DFT results

crystal & space group & case & method & remark & result \\
\hline
AgTaO$_{3}$ & No. 167 & - & r²SCAN & - & lattice constant a 5.526 Å; c 13.79 Å \\
TiAgAl$_{2}$ & No. 123 & neutral titanium-on-silver antisite (Ti$_\text{Ag}$), 32-atom simulation cell & r²SCAN & - & average outward displacement of the defect's nearest neighbors -0.005 Å; maximum atomic displacement in the host lattice 0.092 Å \\
TiAu$_{2}$ & No. 139 & - & LDA & - & electronic density of states near the Fermi level (within about 0.4 eV) 0.801 states/eV per atom; maximum spin magnetic moment on a single atom 0.000 μ_B \\
CrP$_{2}$ & - & (100)-oriented slab, roughly 7 Å in thickness, outermost Cr sites occupied by W & r²SCAN & - & electronic density of states near the Fermi level (within about 0.2 eV) 0.496 states/eV per atom \\
AgCu$_{2}$ (11$\bar{2}$0) surface & No. 164 & 4.0 Å thick layer & PBEsol & doubtful: the k-mesh, or the interpolation on it, may be too coarse & electronic density of states near the Fermi level (within about 0.2 eV) 0.306 states/eV per atom \\
SrThBr$_{6}$ & - & sulfur substituting for bromine (S$_\text{Br}$) (next to 2 Th) in a sheet, 1-in-24 replacement & HSE06 & - & energy of substitution 1.88 eV \\
ZrTi$_{2}$C$_{3}$ & No. 139 & - & PBEsol & - & electronic density of states near the Fermi level (within about 0.2 eV) 0.142 states/eV per atom \\
Ti$_{4}$CoAl$_{3}$ & No. 8 & - & PBEsol+DMFT & - & calculated electronic band gap 0.00 eV \\
RbCu$_{4}$Se$_{3}$ & No. 123 & gold substituting for copper (Au$_\text{Cu}$), 1-in-16 replacement & optB88-vdW & - & electronic density of states near the Fermi level (within about 0.4 eV) 0.490 states/eV per atom \\
RhCo & No. 141 & - & LDA & - & electronic density of states near the Fermi level (within about 0.2 eV) 1.803 states/eV per atom; mean magnitude of the group velocity on the Fermi surface 2.649 10⁵ m/s; spin polarization near the Fermi level -4.47 %; maximum spin magnetic moment on a single atom 1.464 μ_B \\
Sc$_{3}$HfAl$_{8}$ & No. 160 & magnesium substituting for scandium (Mg$_\text{Sc}$) (next to 12 Al, 1 Hf and 3 Sc), 1-in-12 replacement & HSE06 & - & electronic density of states near the Fermi level (within about 0.4 eV) 0.384 states/eV per atom \\
Y$_{6}$Rh$_{5}$Cu (010) surface & No. 65 & 14.3 Å thick layer & r²SCAN & - & electronic density of states near the Fermi level (within about 0.2 eV) 0.573 states/eV per atom \\
SrCa$_{2}$LaNi$_{8}$ & No. 160 & - & SevenNet-0 (machine-learned potential) & - & enthalpy of formation -0.18 eV per atom \\
Zr5Ir3 & P63/mcm & Au substituting for Ir, 8.33% Au & BLYP & - & electronic density of states near the Fermi level (within about 0.4 eV) 0.913 states/eV per atom \\
elpasolite-type K$_{2}$LiFeF$_{6}$ & - & neutral iron vacancy defect (Vac$_\text{Fe}$), 40-atom simulation cell & PBEsol & - & total spin moment m$_{s}$ of the cell 12 μ_B; maximum spin magnetic moment on a single atom 3.134 μ_B \\
Ti5WZn2 & I4/mmm & (100) surface, 11.3 Å film & HSE06 & - & vacuum work function 4.39 eV \\
In$_{3}$GaAl$_{2}$P$_{6}$ & No. 6 & neutral phosphorus vacancy defect (Vac$_\text{P}$) (site 2 of 6), 24-atom simulation cell, with respect to the elemental phases & r²SCAN & - & defect formation energy 3.15 eV \\
Nb2Ru2Au & P4/mbm & - & PBEsol & - & electronic density of states near the Fermi level (within about 0.4 eV) 0.665 states/eV per atom \\
La$_{2}$FePdO$_{6}$ (11$\bar{2}$0) surface & No. 148 & 11.3 Å thick layer & PET-OMat-S (machine-learned potential) & not the ground state & surface energy per unit area 0.62 J/m² \\
RbNbCl6 & R-3 & (11-20) surface, 4.7 Å film & N12-SX & - & IP 8.32 eV \\
TeSe$_{2}$ & No. 5 & atomically thin sheet, 2-layer & r2SCAN+D3(BJ) & - & m$_{e}$* 0.50 m_e \\
MgRuNiGa & F-43m & (110) surface, 6.3 Å film & BEEF-vdW & - & electronic density of states near the Fermi level (within about 0.2 eV) 0.844 states/eV per atom \\
TiNbWRu & No. 47 & neutral ruthenium-on-tungsten antisite (Ru$_\text{W}$), 32-atom simulation cell & HSE06 & - & electronic density of states near the Fermi level (within about 0.4 eV) 0.450 states/eV per atom \\
MnAu6Ag2 & C2/m & - & LDA & doubtful: it includes the strain energy of another functional's geometry & enthalpy of formation 0.00 eV per atom \\
Zn$_{6}$S$_{5}$Te & No. 146 & selenium substituting for sulfur (Se$_\text{S}$) (site 3 of 3), 1-in-20 replacement & HSE06 & - & energy of substitution 0.24 eV \\
AlGeTe3 & P-31m & - & HSE06+D3 & - & volume 30.1 A^3/atom \\
ordered Zr$_{0.5}$Ti$_{0.5}$As & No. 160 & neutral zirconium-on-arsenic antisite (Zr$_\text{As}$) (6-fold site), 28-atom simulation cell & PBEsol & - & electronic density of states near the Fermi level (within about 0.4 eV) 0.559 states/eV per atom \\
FeIr4Zn & - & (110) film, about 8 Å thick, with Mn for the outermost Fe & PBEsol & - & electronic density of states near the Fermi level (within about 0.2 eV) 1.135 states/eV per atom; spin polarization near the Fermi level 4.54 %; maximum spin magnetic moment on a single atom 3.252 μ_B \\
TaNb2 & Cmmm & (010) surface, 13.9 Å film & r²SCAN & - & surface energy per unit area 2.44 J/m² \\
HfTa2Nb2 & R-3m & neutral Nb vacancy, 35-atom cell, from the pure elements & r²SCAN & - & defect formation energy 1.92 eV \\
Ta$_{2}$WMoS$_{8}$ & No. 187 & antimony substituting for tungsten (Sb$_\text{W}$), 1-in-4 replacement & r2SCAN+D3(BJ) & doubtful: the cells may differ in a second way, such as a distortion that only some of them made, so their differences needn't come from the stated change & electronic density of states near the Fermi level (within about 0.4 eV) 0.367 states/eV per atom \\
ZrBr$_{2}$I$_{2}$ & No. 2 & tantalum substituting for zirconium (Ta$_\text{Zr}$), 1-in-6 replacement & DD-r2SCANH & doubtful & calculated widest gap in the density of states around E$_{F}$ 2.409 eV \\